DFT results

crystal  case  theory  remark  result
decomposition of surface-bound CH3CH2I to surface-bound CH2CH2I and H on Rh(111) with 3.0 coadsorbed PF3 per nm²  1.01 nm² cell  harmonic transition-state theory on optB88-vdW//rev-vdW-DF2  the same calculation in rev-vdW-DF2 missed its lab check on clean surfaces' barriers; an adsorbed state may be short-lived; further bonds break past the saddle  log10 of the backward rate constant in s⁻¹ (300 °C, per site at unit coverages) 9.0
BH2OC(CF3)(CHC(CF3)(O))* → BHOC(CF3)(CHC(CF3)(O))* + H* on Ir(211)  -  harmonic transition-state theory on rev-vdW-DF2  this method missed its lab check on barriers; the barrier may be far too high, as the path may not begin at the reactant's lowest pose  log10 of the backward rate constant in s⁻¹ (300 °C, per site at unit coverages) 4.2
the reaction SiH4* → SiH3* + H* on Ni/Si-terminated NiSi(111) precovered with 1.3 iPr-amd per nm²  1.54 nm² cell, iPr-amd: N,N'-diisopropylacetamidinate  harmonic transition-state theory on RPBE//rev-vdW-DF2  no saddle was found on the path  log10 of the backward rate constant in s⁻¹ (300 °C, per site at unit coverages) -2.4
elementary step Si2H6* → SiH3SiH2* + H* on CoSi2(111) (Si termination) with N,N'-diisopropylacetamidinate pre-adsorbed at 1.3 per nm²  1.49 nm² cell, iPr-amd: N,N'-diisopropylacetamidinate  harmonic transition-state theory on RPBE//rev-vdW-DF2  -  log10 of the backward rate constant in s⁻¹ (300 °C, per site at unit coverages) 0.0; log10 of the reaction probability per collision from the gas (300 °C, if the layer doesn't block it) -19.7